Simulation summary

crystal; symmetry; system; theory; remark; result
WC-type MoP; -; Ru-for-Mo substitution, 1/27 substitution; vdW-DF-cx; doubtful: it includes the strain energy of another functional's geometry; energy of substitution 0.96 eV
CaPd2In7(100) surface; I4/mmm, No. 139; 9.2 Å thin film; PET-OMat-S (machine-learned potential); -; γ_surf 0.59 J m⁻²
Sr2LaFe3O9; P-3m1, No. 164; Mn-for-Fe substitution (site 1 of 2), 1/9 substitution; DFT-r2SCAN; -; "DOS near EF (about ±0.4 eV) 0.191 states/eV per atom; spin polarisation near the Fermi level -6.05 %; net μ_spin per cell 36.08 Bohr magnetons; largest atomic spin magnetic moment 3.464 Bohr magnetons"
MgVO3; Cmcm; (110) surface, 4.7 Å film; DFT-HSE06; -; calculated energy gap 3.70 eV
Cu2O(100) surface; Cmcm, No. 63; 7.4 Å thin film; vdW-DF3-opt2; doubtful: it includes the strain energy of another functional's geometry; γ_surf 0.53 J m⁻²
Y4PdGa12; Im-3m, No. 229; Sc-for-Y substitution, 12.5% Sc-doped; DFT-r2SCAN; -; "a 8.548 angstrom; average bond length at the dopant site (12 nearest neighbors) 2.987 angstrom; per-atom volume change ΔV/V0 -1.147 %"
Y3NiAl3Ge2; P31m, No. 157; neutral Y-site vacancy, supercell size: 27 atoms, reference: pure elements; MS-B86bl; doubtful: it includes the strain energy of another functional's geometry; formation energy E_f 3.12 eV
YFe4As2; P42/mnm; (100) surface, 10.7 Å film; DFT-PBEsol; -; "DOS near EF (about ±0.2 eV) 0.956 states/eV per atom; spin polarisation near the Fermi level 8.76 %; largest atomic spin magnetic moment 2.242 Bohr magnetons"
CsAuF6; R-3; (11-20) surface, 8.0 Å film; DFT-r2SCAN; -; calculated energy gap 2.92 eV
D03 Cu3Al; -; Ti-for-Al substitution, 1/8 substitution; r2SCAN+SOC; doubtful; energy of substitution 1.05 eV
chalcopyrite AgAlS2; I-42d, No. 122; Lu-for-Ag substitution, 1/8 substitution; AM05; doubtful: the moment doesn't fit the electron count, so bands are partly filled on this k-mesh; "net μ_spin per cell 1.687 Bohr magnetons; largest atomic spin magnetic moment 0.346 Bohr magnetons"
Na2Pd3O4; Immm, No. 71; neutral Na-site vacancy, 36 atoms per supercell; DFT-r2SCAN; -; "average outward displacement of the defect's nearest neighbors 0.023 angstrom; largest atomic shift in the host crystal 0.124 angstrom"
Sc6OsTe2; P-62m, No. 189; Br-for-Te substitution, 1/6 substitution; DFT-r2SCAN; -; "a 7.715 angstrom; unit cell dimension c 3.863 angstrom; average bond length at the dopant site (9 nearest neighbors) 3.104 angstrom; per-atom volume change ΔV/V0 -0.422 %"
SrCuGe; I41md; (110) surface, 12.1 Å film; SG4; doubtful: it includes the strain energy of another functional's geometry; γ_surf 0.92 J m⁻²
PtAgBi2O6; R3; neutral Ag-on-Bi antisite (site 2 of 2), 30-atom cell; DFT-r2SCAN; doubtful: the average over energy may be far from the value at the Fermi level itself, and can even change the other way; DOS near EF (about ±0.4 eV) 0.301 states/eV per atom
TiAlN(100) surface; I-4m2, No. 119; 4.2 Å thin film; DFT-HSE06; doubtful: it includes the strain energy of another functional's geometry; γ_surf 1.19 J m⁻²